DFT results

When a nanosheet of CuS$_2$C$_2$O$_6$F$_6$ (#2) (1 layer) is calculated with r2SCAN+D4, the VBM depth below vacuum is 6.9 eV.